Simulation summary

When the Σ5 (310)[001] symmetric tilt GB in CsCl-type RuAl with Sn on Al sites (number of solute atoms per unit GB area = 1.18 nm⁻²) is calculated with RPBE (remark: not checked against measurements), the segregation energy from the same sort of site in bulk RuAl (negative if bound) (most stable site) is -0.13 eV.